Computed values

* CoO3Sr2 (space group Immm, orthorhombic): DFT (r2SCAN) (remark: without LO-TO splitting) top zone-centre optical mode 539 cm-1
* BaSrPt2Ni2 (space group Imm2): PBEsol+DMFT maximum dynamically screened moment of a d shell in the paramagnetic state 0.149 μB, instantaneous d-shell moment (maximum over sites) 0.958 μB, mass enhancement m*/m 1.444
* Pb3Se4 (space group C2/m), on the lattice of Sn3Se4: DFT (r2SCAN) calculated bandgap 0.0 eV
* Co2AsPO8 (space group P-1): HSE06+D3(BJ) (remark: doubtful) hole conductivity effective mass (directional harmonic mean) 2.519 m₀
* Al2InN4Y (space group I-4, tetragonal), +4.5% biaxial strain in the (001) plane: PBEsol on HSE06 bands + SOC electron mobility averaged over all directions at 300 K 449.9 cm²/(V s), electron mobility at 300 K averaged over directions in the strained plane 490.3 cm²/(V s), μe,⊥(300 K) along the strain-plane normal 369.2 cm²/(V s), 300 K hole mobility μp, avg. over crystal directions 21.48 cm²/(V s), 300 K average hole mobility in the plane of the applied strain 22.22 cm²/(V s), μp normal to the strained plane at 300 K 20.02 cm²/(V s)
* CGaW2 (space group P6_3/mmc, hexagonal), at 1.5 GPa: MACE-MPA-0 (machine-learned potential) (remark: without LO-TO splitting) top zone-centre optical mode 396 cm-1
* C6HfNb3Si2 (space group P3m1, trigonal): DFT-PBEsol ΔHf 0.1 eV atom⁻¹
* AuGaSe2 (space group P-4m2, tetragonal), on the lattice of AgGaSe2: BEEF-vdW lowest ω_opt(Γ) (< 0 if imaginary) -38.06 cm-1
* ordered CdAs1.5P0.5 (space group C2, monoclinic): DFT (r2SCAN) (remark: doubtful) hole conductivity effective mass (directional harmonic mean) 0.219 m₀
* ordered CuGa0.5Al0.5OSe (space group C2, monoclinic): hybrid DFT (HSE06) (remark: doubtful) calculated Eg (direct) 1.384 eV
* CsAgSnCl6 (space group P312), +6.75% shear strain between [11-20] and [1-100]: DFT (r2SCAN) mean NN distance 2.593 Å, d_min(Ag–first shell) 2.706 Å, d_max from Ag to its first coordination shell 2.811 Å
* Ga3PSb2 (space group Imm2, orthorhombic): hybrid DFT (HSE06) calculated bandgap 0.9 eV